Simulation summary

According to r2SCAN+rVV10, orthorhombic La<sub>3</sub>GeS<sub>2</sub> [Immm] has a DOS within ~0.2 eV of E<sub>F</sub> of 0.323 states/eV per atom. According to DFT-r2SCAN, the tetragonal CuZr<sub>8</sub> (100) surface [I4/mmm] (18.9 Å film) has a DOS within ~0.2 eV of E<sub>F</sub> of 1.172 states/eV per atom. According to r2SCAN+rVV10, AuSb2S2 [P21/m] has a DOS within ~0.2 eV of E<sub>F</sub> of 0.177 states/eV per atom. At the SOGGA level, Hf6Si2P [P-62m] shows a DOS within ~0.2 eV of E<sub>F</sub> of 0.276 states/eV per atom. According to DFT-PBEsol, the (110) surface of Ti2RuAu [P4/mmm] (6.4 Å film) has a DOS within ~0.2 eV of E<sub>F</sub> of 0.892 states/eV per atom. According to DFT-HSE06, the trigonal Sn<sub>6</sub>Cu<sub>5</sub>Au (11-20) surface [P-31m] (3.6 Å film) (remark: doubtful) has a DOS within ~0.2 eV of E<sub>F</sub> of 0.358 states/eV per atom. According to DFT-HSE06, the tetragonal GaPdZr<sub>2</sub> (110) surface [P4/mmm] (8.5 Å film) has a DOS within ~0.2 eV of E<sub>F</sub> of 0.728 states/eV per atom. According to HISS, monoclinic TaSrBa<sub>2</sub>O<sub>6</sub> [C2/m] has a DOS within ~0.2 eV of E<sub>F</sub> of 0.615 states/eV per atom. At the DFT-r2SCAN level, the monoclinic Y<sub>5</sub>CaSe<sub>6</sub> (010) surface [C2/m] (12.1 Å film) shows a DOS within ~0.2 eV of E<sub>F</sub> of 0.489 states/eV per atom. At the DFT-HSE06 level, the tetragonal Ag<sub>8</sub>Au (100) surface [I4/mmm] (8.6 Å film) shows a DOS within ~0.2 eV of E<sub>F</sub> of 0.275 states/eV per atom. According to DFT-r2SCAN, a (100) film of ScAlGe (about 8 Å thick (on the ordered crystal's own axes), with In for the outermost Al) has a DOS within ~0.2 eV of E<sub>F</sub> of 0.451 states/eV per atom. According to DFT-r2SCAN, the monoclinic Nb<sub>10</sub>Ti (001) surface [C2/m] (12.3 Å film) has a DOS within ~0.2 eV of E<sub>F</sub> of 1.331 states/eV per atom. According to vdW-DF, the cubic IrBaGe (001) surface [P2<sub>1</sub>3] (10.1 Å film) has a DOS within ~0.2 eV of E<sub>F</sub> of 0.451 states/eV per atom. According to DFT-r2SCAN, the (11-20) surface of YZrPSe [R3m] (3.8 Å film) has a DOS within ~0.2 eV of E<sub>F</sub> of 0.952 states/eV per atom. According to DFT-r2SCAN, the tetragonal Ir<sub>2</sub>NpSi<sub>2</sub> (100) surface [P4/nmm] (4.1 Å film) (remark: not the ground state) has a DOS within ~0.2 eV of E<sub>F</sub> of 0.636 states/eV per atom, a spin polarisation in the vicinity of the Fermi level of 51.56 % and a largest local magnetic moment (spin contribution) of 3.433 Bohr magnetons. According to WC, the orthorhombic NiRh<sub>4</sub> (001) surface [Immm] (19.7 Å film) has a DOS within ~0.2 eV of E<sub>F</sub> of 1.734 states/eV per atom. According to OFR2, orthorhombic CoMoNbTi [Imm2] has a DOS within ~0.2 eV of E<sub>F</sub> of 1.113 states/eV per atom and a Fermi velocity averaged over the Fermi surface of 2.889 10⁵ m/s. At the DFT-PBEsol level, tetragonal CoCeSb<sub>2</sub> [P4/nmm] shows a DOS within ~0.2 eV of E<sub>F</sub> of 0.993 states/eV per atom, a spin polarisation in the vicinity of the Fermi level of -8.06 % and a largest local magnetic moment (spin contribution) of 1.002 Bohr magnetons. At the DFT-r2SCAN level, the tetragonal Au<sub>2</sub>InSb (110) surface [P4/mmm] (5.6 Å film) (remark: doubtful) shows a DOS within ~0.2 eV of E<sub>F</sub> of 0.421 states/eV per atom. At the r2SCAN+SOC level, rhombohedral Mo<sub>2</sub>VTi<sub>2</sub> [R-3m] shows a DOS within ~0.2 eV of E<sub>F</sub> of 1.235 states/eV per atom. At the SOGGA level, the tetragonal CuCo<sub>2</sub>Ti<sub>3</sub> (110) surface [P4/mmm] (8.3 Å film) shows a DOS within ~0.2 eV of E<sub>F</sub> of 1.054 states/eV per atom, a spin polarisation in the vicinity of the Fermi level of 12.52 % and a largest local magnetic moment (spin contribution) of 0.322 Bohr magnetons. At the r2SCAN+SOC level, the orthorhombic Pd<sub>2</sub>YSi (100) surface [Pnma] (3.6 Å film) shows a DOS within ~0.2 eV of E<sub>F</sub> of 0.657 states/eV per atom. At the HISS level, a film with its surfaces parallel to the (110) planes of Rh<sub>8</sub>Ti (about 11 Å thick ({100} on the underlying cubic axes)) shows a DOS within ~0.2 eV of E<sub>F</sub> of 0.755 states/eV per atom. According to DFT-r2SCAN, the cubic PdPtZrMg (110) surface [F-43m] (11.4 Å film) (remark: doubtful) has a DOS within ~0.2 eV of E<sub>F</sub> of 0.597 states/eV per atom. According to DFT-HSE06, the monoclinic Zn<sub>3</sub>NiPt (110) surface [C2/c] (8.2 Å film) has a DOS within ~0.2 eV of E<sub>F</sub> of 0.252 states/eV per atom. According to r2SCAN+rVV10, orthorhombic CoMo<sub>2</sub>B<sub>2</sub> [Immm] has a DOS within ~0.2 eV of E<sub>F</sub> of 0.516 states/eV per atom. At the DFT-PBEsol level, the hexagonal AuMn<sub>4</sub>C<sub>2</sub>As (11-20) surface [P-6m2] (4.4 Å film) shows a DOS within ~0.2 eV of E<sub>F</sub> of 0.648 states/eV per atom, a spin polarisation in the vicinity of the Fermi level of -9.72 % and a largest local magnetic moment (spin contribution) of 2.583 Bohr magnetons. At the r2SCAN+SOC level, the hexagonal In<sub>3</sub>PtIr<sub>2</sub>Mg<sub>3</sub> (10-10) surface [P-62m] (19.7 Å film) shows a DOS within ~0.2 eV of E<sub>F</sub> of 0.397 states/eV per atom. According to DFT-r2SCAN, the tetragonal CoZrHfSi<sub>2</sub> (100) surface [I-4m2] (5.7 Å film) has a DOS within ~0.2 eV of E<sub>F</sub> of 0.597 states/eV per atom, a spin polarisation in the vicinity of the Fermi level of 14.94 % and a largest local magnetic moment (spin contribution) of 1.296 Bohr magnetons. According to DFT-PBEsol, the rhombohedral SnCd<sub>4</sub>S<sub>4</sub>Se (11-20) surface [R3m] (5.8 Å film) has a DOS within ~0.2 eV of E<sub>F</sub> of 0.171 states/eV per atom. According to DFT-r2SCAN, the monoclinic VTiS<sub>3</sub> (100) surface [P2<sub>1</sub>/m] (11.4 Å film) (remark: doubtful) has a DOS within ~0.2 eV of E<sub>F</sub> of 0.338 states/eV per atom, a spin polarisation in the vicinity of the Fermi level of -0.74 % and a largest local magnetic moment (spin contribution) of 1.623 Bohr magnetons. At the DFT-r2SCAN level, the tetragonal In<sub>3</sub>Ni (100) surface [P4<sub>2</sub>/mnm] (6.8 Å film) shows a DOS within ~0.2 eV of E<sub>F</sub> of 0.708 states/eV per atom.